compound  space group  method  remark  energy relative to the C2/m phase [meV/atom]
indium monotelluride  P-6m2  PBEsol+D3(BJ)  doubtful: it includes the strain energy of another functional's geometry  29.22
CaIrO3-type Ga2O3  Cmcm  MACE-MPA-0 (machine-learned potential)  -  266.2
titanium niobium nitride (TiNbN2)  I41/amd  PBE  doubtful: it includes the strain energy of another functional's geometry  2.48
Sb2SeTe2  R3m  PET-OMAD-S+D3(BJ) (machine-learned potential)  -  -20.12
ilmenite-type zinc metasilicate  R-3  PBEsol  doubtful: it includes the strain energy of another functional's geometry  -82.61
alumina  R3m  vdW-DF  -  85.29
intermetallic PbBi  Pm-3m  TPSS  doubtful: it includes the strain energy of another functional's geometry  -107.3
As2SeTe2  R-3m  MS2  doubtful: it includes the strain energy of another functional's geometry  -63.24